r2SCAN predicts that Ca2IrAu3Ga4 in P-4m2 has a bulk resistivity times mean free path along the axis where the product is largest of 36.1 ×10⁻¹⁶ Ω m².

r2SCAN gives CuPtSnS4 in Imma a bulk resistivity times mean free path along the axis where the product is largest of 34.6 ×10⁻¹⁶ Ω m².

r2SCAN predicts that HfCuZn4 in P4/mmm has a bulk resistivity times mean free path along the axis where the product is largest of 21.2 ×10⁻¹⁶ Ω m².

r2SCAN gives Hf4ZrN6 in Cmcm a bulk resistivity times mean free path along the axis where the product is largest of 39.1 ×10⁻¹⁶ Ω m².

r2SCAN gives SrMgIrO6 in P312 a bulk resistivity times mean free path along the axis where the product is largest of 139 ×10⁻¹⁶ Ω m² and a current spin polarisation P of 80 %.

r2SCAN predicts that TiCoNi in P-3m1 has a bulk resistivity times mean free path along the axis where the product is largest of 15.1 ×10⁻¹⁶ Ω m² and a current spin polarisation P of 76 %.

r2SCAN predicts that PdIn in Cmcm has a bulk resistivity times mean free path along the axis where the product is largest of 12.3 ×10⁻¹⁶ Ω m².

r2SCAN gives ZnGa3 in P4/mmm a bulk resistivity times mean free path along the axis where the product is largest of 6.41 ×10⁻¹⁶ Ω m².

r2SCAN+rVV10 predicts that Y8Si3AsTe3 in R-3m has a bulk resistivity times mean free path along the axis where the product is largest of 63.5 ×10⁻¹⁶ Ω m².

r2SCAN predicts that Y6MgZn in I4/mmm has a bulk resistivity times mean free path along the axis where the product is largest of 145 ×10⁻¹⁶ Ω m².

r2SCAN gives Sc2BiAs in P63/mmc a bulk resistivity times mean free path along the axis where the product is largest of 57.4 ×10⁻¹⁶ Ω m².

r2SCAN gives CaAuGa3 in I4mm a bulk resistivity times mean free path along the axis where the product is largest of 13.5 ×10⁻¹⁶ Ω m².

r2SCAN predicts that Fe2WAl in P4/mmm has a bulk resistivity times mean free path along the axis where the product is largest of 27.9 ×10⁻¹⁶ Ω m².

r2SCAN gives MgPd4Sn5 in C2/m a bulk resistivity times mean free path along the axis where the product is largest of 18.1 ×10⁻¹⁶ Ω m².

r2SCAN predicts that Pd12Pt5Ag in C2/m has a bulk resistivity times mean free path along the axis where the product is largest of 11.4 ×10⁻¹⁶ Ω m² and a current spin polarisation P of 20 %.

r2SCAN gives SrLa2Co in R3m a bulk resistivity times mean free path along the axis where the product is largest of 27.5 ×10⁻¹⁶ Ω m² and a current spin polarisation P of 13 %.

r2SCAN predicts that Ba2Rh2Ga3 in P21/c has a bulk resistivity times mean free path along the axis where the product is largest of 34.6 ×10⁻¹⁶ Ω m².

r2SCAN gives LaCu3Au2 in P6/mmm a bulk resistivity times mean free path along the axis where the product is largest of 14.3 ×10⁻¹⁶ Ω m².

r2SCAN gives CaAu6Al4 in P-6m2 a bulk resistivity times mean free path along the axis where the product is largest of 15.2 ×10⁻¹⁶ Ω m².

r2SCAN gives CaRh4B in P6/mmm a bulk resistivity times mean free path along the axis where the product is largest of 12.2 ×10⁻¹⁶ Ω m².

r2SCAN gives Sr2Ir7In12 in P-6 a bulk resistivity times mean free path along the axis where the product is largest of 29.2 ×10⁻¹⁶ Ω m².

r2SCAN+rVV10 gives NiMnSe4 in P2/m a bulk resistivity times mean free path along the axis where the product is largest of 40.3 ×10⁻¹⁶ Ω m².

r2SCAN predicts that Ca2PdZn4Ge3 in P-4m2 has a bulk resistivity times mean free path along the axis where the product is largest of 39.5 ×10⁻¹⁶ Ω m².

r2SCAN predicts that Al2Ti5N3 in R-3m has a bulk resistivity times mean free path along the axis where the product is largest of 29.6 ×10⁻¹⁶ Ω m².